DFT results

formula	space group	system	theory	result
orthorhombic NaPbCl3	Cmcm, no. 63	-	r²SCAN+rVV10	nearest neighbours (Na–Cl) 2.80 Å; nearest neighbours (Pb–Cl) 2.88 Å
TiTa2Pd	P4mm	-	r²SCAN	reflectance (450 nm) 53 %; reflectance (550 nm) 61 %; reflectance (633 nm) 62 %; reflectance (650 nm) 62 %
LiIrF6	R-3	-	r²SCAN shifted to the HSE06 gap	refractive index at 589 nm (across c) 1.49; refractive index at 589 nm (along c) 1.69
triclinic AgUO2(AsO4)	P-1, no. 2	-	r²SCAN	energy above hull 0.0 meV/atom; cohesive energy 5.16 eV/atom; density 5.84 g/cm³; formation energy with spin-orbit coupling -2.037 eV/atom
hexagonal Sc3Ni11Si4	P63/mmc, no. 194	-	r²SCAN	states at the Fermi level 0.74 per eV per atom
monoclinic SrAuSn	C2/m, no. 12	-	r²SCAN	interband ε2 (3 eV) 12; interband ε2 (5 eV) 5.1
cubic potassium hexafluorobismuthate	Ia-3, no. 206	-	r²SCAN	electron effective mass 1.50 m_e
Sr3Ga3Ge2NbO14	P321	-	GW (G0W0@r²SCAN)	computed band gap 5.9 eV
cubic Zn3Sb4O6F6	I-43m, no. 217	121Sb Mössbauer spectrum	r²SCAN	isomer shift against InSb (Sb) -4.64 mm/s; quadrupole coupling (Sb) 16.93 mm/s; field gradient Vzz (Sb) -38.6 ×10²¹ V/m²; field gradient's asymmetry (Sb) 0.00
cubic Rb2NaZnF6	Fm-3m, no. 225	-	r²SCAN	electrons per atom (filled shells, Rb 4p) 6.0; band centre from the Fermi level (filled shells, Rb 4p) -7.19 eV; electrons per atom (filled shells, Zn 3d) 9.7; band centre from the Fermi level (filled shells, Zn 3d) -4.61 eV; electrons per atom (filled shells, F 2p) 5.7; band centre from the Fermi level (filled shells, F 2p) -1.72 eV
monoclinic BaPd2As2	P21/m, no. 11	-	r²SCAN	electrons per atom (filled shells, As 4p) 3.8; band centre from the Fermi level (filled shells, As 4p) -3.24 eV
orthorhombic LaRh3BAs	Cmcm, no. 63	-	r²SCAN	formation energy -0.8 eV/atom
orthorhombic CmBr3	Cmcm, no. 63	-	r²SCAN+rVV10 shifted to the HSE06 gap	refractive index at long wavelengths 2.07; electronic permittivity 4.29; refractive index at 589 nm 2.13; birefringence at long wavelengths 0.102; birefringence at 589 nm 0.114; Abbe number 27
SrAg2TeSe4	Imma	-	r²SCAN+rVV10	permittivity at 633 nm (ε1) -4.3; permittivity at 633 nm (ε2) 22
cubic VMnFeSi	F-43m, no. 216	-	r²SCAN	shear modulus 174 GPa; Young's modulus 431 GPa; Poisson ratio 0.24; density 7.25 g/cm³; hydrostatic bulk modulus 279 GPa; universal anisotropy index 0.00
orthorhombic Y6Pd5Cu	Cmmm, no. 65	-	r²SCAN	electrons per atom (filled shells, Y 4d) 2.0; band centre from the Fermi level (filled shells, Y 4d) -2.35 eV; electrons per atom (filled shells, Pd 4d) 9.3; band centre from the Fermi level (filled shells, Pd 4d) -3.44 eV; electrons per atom (filled shells, Cu 3d) 9.7; band centre from the Fermi level (filled shells, Cu 3d) -3.12 eV